DFT results

Task: estimate the transition-state theory on PBE0-D3(BJ) on r2SCAN+rVV10 geometries result for one NH3 molecule in silicon-rich a-SiN:H ([H] = 13 at.%, cell composition Si₅₂N₅₆H₁₆) (remark: not checked against measurements; the glass is a bond-switching model; for the intact gas, which may also react with the glass; uncertain by an order of magnitude or more; a real film may be far more permeable; in some cells the gas only turns or shifts at the saddle, or a lower path may be missing, or the gas reacts beyond the saddle, or one of the path's saddles is unconfirmed, so the barrier may be too low).
Answer: log₁₀[P/(mol m⁻¹ s⁻¹ Pa⁻¹)] for the dilute gas at 200 °C, 5-cell median -48.3 and log₁₀[P/(mol m⁻¹ s⁻¹ Pa⁻¹)] for the dilute gas at 400 °C, 5-cell median -38.8

Task: estimate the transition-state theory on r2SCAN+rVV10 result for one Ne atom in amorphous Sc₂O₃ network (at one cell's bottleneck, in a ring of 5 Sc and 5 O atoms, centred 1.52 Å from the nearest atom of the undisturbed glass, closest contact Ne to Sc 2.18 Å) (remark: not checked against measurements; a learned potential made the glass; bonds of the glass change; one of the path's saddles is unconfirmed, so the barrier may be too low; a lower path may be missing; uncertain by an order of magnitude or more; a real film may be far more permeable).
Answer: common logarithm of that cell's permeation coefficient in mol/(m s Pa) for a dilute gas at 25 °C -59.2, common logarithm of that cell's permeation coefficient in mol/(m s Pa) for a dilute gas at 200 °C -42.5 and common logarithm of that cell's permeation coefficient in mol/(m s Pa) for a dilute gas at 400 °C -34.1

Task: estimate the transition-state theory on PBE0-D3(BJ) on r2SCAN+rVV10 geometries result for one He atom in amorphous MgSiO₃ network (remark: not checked against measurements; a learned potential made the glass; uncertain by an order of magnitude or more; a real film may be far more permeable).
Answer: log₁₀[P/(mol m⁻¹ s⁻¹ Pa⁻¹)] for the dilute gas at 25 °C, 5-cell median -31.0, log₁₀[P/(mol m⁻¹ s⁻¹ Pa⁻¹)] for the dilute gas at 200 °C, 5-cell median -24.5, log₁₀[P/(mol m⁻¹ s⁻¹ Pa⁻¹)] for the dilute gas at 400 °C, 5-cell median -21.2 and log₁₀[P/(mol m⁻¹ s⁻¹ Pa⁻¹)] for the dilute gas at 900 °C, 5-cell median -17.9

Q: What does transition-state theory on r2SCAN+rVV10 give for one Ne atom in amorphous Al₂SiO₅ network (at one cell's bottleneck, in a ring of 3 Al, 3 Si and 6 O atoms, centred 1.65 Å from the nearest atom of the undisturbed glass, closest contact Ne to O 2.29 Å) (remark: not checked against measurements; a learned potential made the glass; bonds of the glass change; uncertain by an order of magnitude or more; a real film may be far more permeable)?
A: The common logarithm of that cell's permeation coefficient in mol/(m s Pa) for a dilute gas at 25 °C is -31.3, the common logarithm of that cell's permeation coefficient in mol/(m s Pa) for a dilute gas at 200 °C is -24.9, the common logarithm of that cell's permeation coefficient in mol/(m s Pa) for a dilute gas at 400 °C is -21.6 and the common logarithm of that cell's permeation coefficient in mol/(m s Pa) for a dilute gas at 900 °C is -18.3.

Task: estimate the transition-state theory on r2SCAN+rVV10 result for one N2 molecule in amorphous InGaZnO₄ network (in the limiting constriction of one cell, whose centre lies 0.66 Å from the nearest atom of the undistorted network, shortest contact 2.24 Å for N···Zn) (remark: not checked against measurements; a learned potential made the glass; bonds of the glass change; one of the path's saddles is unconfirmed, so the barrier may be too low; a lower path may be missing; uncertain by an order of magnitude or more; a real film may be far more permeable).
Answer: common logarithm of that cell's permeation coefficient in mol/(m s Pa) for a dilute gas at 25 °C -76.4, common logarithm of that cell's permeation coefficient in mol/(m s Pa) for a dilute gas at 200 °C -53.7 and common logarithm of that cell's permeation coefficient in mol/(m s Pa) for a dilute gas at 400 °C -42.2